## wurtzite indium nitride (P6_3mc, #186), free carriers (electrons)
HSE06 with spin–orbit coupling results
Seebeck coefficient S at room temperature and doping concentration 1e+18 cm⁻³: -164 μV/K
Seebeck coefficient S at room temperature and doping concentration 1e+19 cm⁻³: -52 μV/K

## Sr2Hf3S8 (C2/m)
r2SCAN and r2SCAN+rVV10 results
electronic part of the relative permittivity (εel): 5.70
ionic contribution to the dielectric constant: 11.5
refractive index n: 2.39
birefringence Δn: 0.312
normal-incidence reflectance below the band gap: 0.168
high-frequency polarizability α∞: 47.8 Å³ per formula unit

## trigonal InGeO3 (P-31m, #162)
r²SCAN results
highest phonon frequency ω_max: 773 1/cm
average phonon frequency: 358 1/cm
Debye temperature from the mean phonon frequency: 687 K
width of the widest forbidden frequency range between phonon bands: 150 1/cm
ZPVE: 66.6 meV atom⁻¹
specific heat capacity at constant volume cV (T = 298 K): 0.404 J/(g K)

## trigonal WZrSrO6 (P-31c, #163)
r²SCAN results
frequency ω of the strongest infrared-active mode: 415 1/cm
intensity of the strongest infrared line: 3612 km/mol
sum of IR intensities: 10167 km/mol
highest LO frequency of the IR-active modes: 731 1/cm

## monoclinic potassium tungstate (K2WO4) (C2/m, #12), hole carriers
HSE06 with spin–orbit coupling results
Seebeck coefficient S at T = 600 K and doping concentration 1e+18 cm⁻³: 734 μV/K
Seebeck coefficient S at T = 600 K and doping concentration 1e+19 cm⁻³: 536 μV/K
Seebeck coefficient S at T = 600 K and doping concentration 1e+20 cm⁻³: 339 μV/K
Seebeck coefficient S at T = 600 K and doping concentration 1e+21 cm⁻³: 154 μV/K

## rhombohedral MoTeSe (R3m, #160)
r2SCAN+rVV10 and r2SCAN results
electron Fröhlich parameter αe: 0.062
polaronic binding energy of a conduction electron: 1.7 meV
polaron effective mass m*p (electron): 0.58 m_0
hole Fröhlich coupling constant: 0.086
stabilisation energy of the hole polaron: 2.4 meV
h⁺ polaron eff. mass: 1.1 m_0

## rhombohedral PtSr4O6 (R-3c, #167), at T = 300 K
r²SCAN results
frequency at 50% cumulative lattice thermal conductivity: 62 1/cm
frequency at 90% cumulative lattice thermal conductivity: 162 1/cm

## monoclinic calcium pyrotantalate (Ca2Ta2O7) (C2/m, #12)
r²SCAN results
ε(0): 9.3
measured: Ca2Ta2O7 (monoclinic weberite polytype): static permittivity = 22.6 (ceramic, microwave frequency, corrected for porosity)

## CaCr2O4 (Pnma)
r2SCAN+U results
RMS atomic displacement (Ca, a axis, 298 K): 0.066 Å
r.m.s. amplitude of vibration of calcium parallel to the b axis at 298 K: 0.061 Å
root-mean-square displacement of calcium along the c axis at 298 K: 0.069 Å
RMS atomic displacement (Cr, a axis, 298 K): 0.053 Å
r.m.s. amplitude of vibration of chromium parallel to the b axis at 298 K: 0.052 Å
root-mean-square displacement of chromium along the c axis at 298 K: 0.052 Å

## orthorhombic copper(I) dicyanamide (CuC2N3) (Cmcm, #63), free carriers (electrons)
r2SCAN with spin–orbit coupling results
Seebeck coefficient S at T = 600 K and doping concentration 1e+18 cm⁻³: -550 μV/K
Seebeck coefficient S at T = 600 K and doping concentration 1e+19 cm⁻³: -353 μV/K
Seebeck coefficient S at T = 600 K and doping concentration 1e+20 cm⁻³: -170 μV/K
Seebeck coefficient S at T = 600 K and doping concentration 1e+21 cm⁻³: -61 μV/K

## tetragonal ZnBa2N2 (I4/mmm, #139), hole carriers
r2SCAN with spin–orbit coupling results
remark: The undoped crystal's own electrons and holes change the coefficient by 10 μV/K or more up to 10¹⁸ per cm³ at 600 K and up to 10¹⁹ at 900 K, and the second set's often at heavier doping and lower temperature too. Those values, of which some even have their sign reversed, hang on the gap, and on giving electrons and holes the same relaxation time. r2SCAN usually makes a gap too narrow. HSE06 gives these bands a gap of 1.21 eV
Seebeck coefficient S at T = 600 K and doping concentration 1e+18 cm⁻³: 614 μV/K
Seebeck coefficient S at T = 600 K and doping concentration 1e+19 cm⁻³: 521 μV/K
Seebeck coefficient S at T = 600 K and doping concentration 1e+20 cm⁻³: 333 μV/K
Seebeck coefficient S at T = 600 K and doping concentration 1e+21 cm⁻³: 172 μV/K

## monoclinic HgAg2GeTe2S2 (C2, #5), free carriers (electrons)
r2SCAN with spin–orbit coupling results
remark: The undoped crystal's own electrons and holes change the coefficient by 10 μV/K or more up to 10¹⁸ per cm³ at 600 K and up to 10¹⁹ at 900 K, and the second set's often at heavier doping and lower temperature too. Those values hang on the gap, and on giving electrons and holes the same relaxation time. r2SCAN usually makes a gap too narrow. HSE06 gives these bands a gap of 0.75 eV
(PF/τ)_max (300 K): 4.3 ×10¹⁰ W/(m K² s)
(PF/τ)_max (600 K): 15 ×10¹⁰ W/(m K² s)
(PF/τ)_max (900 K): 29 ×10¹⁰ W/(m K² s)

## FeV(PO4)2F2 (P-1), at 300 K
r2SCAN+U results
lattice thermal conductivity (κl) along [100]: 6.7 W m⁻¹ K⁻¹
κL,b: 5.5 W m⁻¹ K⁻¹
lattice thermal conductivity κl in the c direction: 7.0 W m⁻¹ K⁻¹

## monoclinic LaTiP2O8 (C2, #5), at T = 300 K
r2SCAN+U results
median heat-carrier MFP: 13 nm
median speed of heat-carrying phonons: 2.9 km s⁻¹
τ_median of heat-conducting phonons: 4.2 ps

## monoclinic AlCdCuTe3 (Cm, #8)
r²SCAN results
powder SHG coefficient: 49.2 pm/V
maximum SHG coefficient d for parallel pump and harmonic polarizations: 78.7 pm/V
Miller's ratio: 0.121 pm/V

## hexagonal WFe2Ba3O9 (P6_3mc, #186), at T = 300 K
r2SCAN+U results
lattice thermal conductivity (κl) along [100]: 2.8 W m⁻¹ K⁻¹
κL,b: 2.8 W m⁻¹ K⁻¹
lattice thermal conductivity κl in the c direction: 2.7 W m⁻¹ K⁻¹